First-principles data

With r²SCAN, we obtain for an O atom (bonded to 2 Ga and 1 Zn at 1.84 to 2.01 Å) in low-density amorphous InGaZnO<sub>4</sub> (5.24 g/cm³) (sample 8, generated by quenching, no defect introduced) (remark: such values missed their lab check; a learned potential made the glass) an oxygen-17 quadrupolar coupling C_Q of -4.98 MHz and a quadrupole asymmetry parameter η of 0.80.